DFT results

crystal, space group, theory, "least vertical distance from the electrons' band to the next, near its edge, in HSE06, up to 5 eV [eV]"
ZnIn2SnP4, I-42m, DFT-HSE06, 0.67